First-principles data

HSE06 predicts that F on O's site in amorphous InGaZnO4 (cooled at 270 K/ps) (mean over sites) (remark: a learned potential made the glass; not checked against measurements; some of its traps are shallow in r2SCAN, and may ionise in a larger cell) has a transition level (+/−) below E_c of -0.60 eV.